Calculations on an O atom (neighbours Zn at 1.90 Å (which has 4 O), Zn at 1.97 Å (4 O), Zn at 2.01 Å (4 O), In at 2.27 Å (6 O)) in amorphous phase of InGaZnO4 (270 K/ps quench) (defect-free, quenched sample 3) with LAK ΔSCF on r2SCAN geometries (remark: not checked against measurements; a learned potential made the glass) yield an O 1s core-level binding energy shift relative to the O average in the defect-free film of 0.20 eV.